Calculated properties

Compound & Symmetry & System & Method & Remark & Stretching force constant between O and Ge (the 2 nearest Ge among the neighbors of O and of its starting site) [eV/Å²] & Stretching force constant between O and Ge (the 3rd to 4th nearest Ge among the neighbors of O and of its starting site) [eV/Å²] \\
\hline
diamond-cubic Ge & Fd-3m & O on Ge's site, charge -1, 1 unpaired electron, O relaxed off the site, like an interstitial beside a vacancy & r2SCAN & rough, as an atom is too loosely held to be harmonic & 12.6 & 0.2 \\